DFT results

[PBEsol+DMFT at 600 K] NaTlMnO4 [#164], double counting: following, kelvin: 600: magnetic-ion character at the poorer band edge in DMFT, set to 0 if gapless or if a wide band determines the gap = 0.0 %
[r2SCAN+U] NiRhCl6 [#149]: theoretical bandgap = 0.00 eV
[r2SCAN] Mn2CoP2 [#115]: V/N = 13.4 Å³ per atom
[r2SCAN+U] NiVO3 [#2]: density = 5.32 g/cm^3, energy relative to competing phases = 14 meV per atom
[r2SCAN+rVV10] NaH3F4 [#148]: net magnetization = 0.00 μB per atom
[r2SCAN] LaRh4In4 [I4/mmm]: density = 9.48 g/cm^3, E_coh = 4.48 eV/atom, DOS(E_F) = 0.31 per eV per atom
[PBE] Na4Fe3As4 [#111]: maximum local moment m_max = 2.27 μB, saturation magnetic polarisation J_s = 0.09 T, magnitude of the spin polarization at the Fermi level = 62 %
[r2SCAN+rVV10] LiCuTe [#186]: formation enthalpy = -0.59 eV/atom
[PBE0] Lu4B2O9 [P21/c]: theoretical bandgap = 7.26 eV
[diffusion Monte Carlo on cohesion (with LDA's fixed nodes)] inverse perovskite barium lithium fluoride: DMC cohesive energy = 5.04 eV/atom
[r2SCAN] Li2Mn3N3 [#59]: net magnetization = 0.00 μB per atom
[r2SCAN+U] vanadium difluoride [#164]: formation enthalpy = -2.89 eV/atom
[r2SCAN] Hf3Zr2Sn3B [#193]: theoretical bandgap = 0.00 eV
[PBE] Cs4PdSn4 [P42/nmc]: net magnetization = 0.00 μB per atom
[r2SCAN+U] CeScPaO6 [#44]: bulk modulus B_0 = 208 GPa
[HSE06] SrCaMn2O4 [#166]: lowering of the HSE06 energy gap when all spins are set parallel = 0.70 eV, HSE06 band gap in the ferromagnetic state = 3.08 eV
[PBE] Cs3VSe4 [#11]: density = 3.74 g/cm^3, energy relative to competing phases = -139 meV per atom, E_coh = 3.37 eV/atom
[r2SCAN] Sc2MnIr [#225]: density = 7.86 g/cm^3, E_coh = 5.22 eV/atom, DOS(E_F) = 0.527 per eV per atom
[r2SCAN] Ba3Rh9Zn2In4 [#65]: V/N = 20.2 Å³ per atom
[r2SCAN+rVV10] Ra3BaGe2 [P21/m]: bulk modulus B_0 = 22 GPa
[r2SCAN+U+rVV10] Co2(TeO3)Cl2 [#11]: maximum local moment m_max = 2.57 μB, saturation magnetic polarisation J_s = 0.00 T, magnetic energy difference ΔE = E_other − E_FM (lowest-energy other order) = -14 meV per magnetic atom
[HSE06] Hf3TaON5 [#1]: theoretical bandgap = 3.43 eV
[r2SCAN+rVV10] InSn2Br5 [#140]: density = 5.12 g/cm^3, energy relative to competing phases = 0 meV per atom, E_coh = 2.94 eV/atom
[r2SCAN] SrGeO4H2 [#122]: formation enthalpy = -1.97 eV/atom